## RbNaMgO2, (001) film, about 9 Å thick (on the ordered crystal's own axes), with Cs for the outermost Rb
DFT-LDA results
electron affinity: 1.92 eV

## Al2CS (I-42d), (110) surface, 5.3 Å film
rMS-RPBEl results
electron affinity: 3.85 eV

## RuNbO4 (P-421m, no. 113), (001)-oriented surface, 11.5-Å-thick slab
HSE results
remark: doubtful
electron affinity: 4.69 eV

## CsRb4Br5 (I4/mmm, no. 139), (110)-oriented surface, 13.9-Å-thick slab
r²SCAN+D3(BJ) results
electron affinity: 1.07 eV

## SrHN (Pnma), (010) surface, 9.7 Å film
GGA-PBEsol results
electron affinity: 1.67 eV

## MgGeO3 (P21/m), sheet, 2 layers
r²SCAN+rVV10 results
electron affinity: 4.17 eV

## In2Sb4Se4Te5, free-standing 2D crystal
r²SCAN+SOC results
remark: doubtful
electron affinity: 4.75 eV

## Nb2Mo2O11 (R-3m, no. 166), free-standing 2D crystal, 2L
rVV10 results
electron affinity: 6.54 eV